We ran LAK on r²SCAN geometries on an O atom (bonded to 3 In and 1 Zn; 3.66 Å from the defect) at interstitial H (charge +1; as a hydroxyl; nearest metals Zn at 2.2 Å, Ga at 2.3 Å, In at 2.4 Å, In at 2.6 Å and Zn at 2.7 Å) in amorphous form of InGaZnO4 (remark: such values missed their lab check; a learned potential made the glass; the sign means little, as η is near 1) and found that its electric quadrupole coupling constant C_Q of the O-17 nucleus is -1.72 MHz.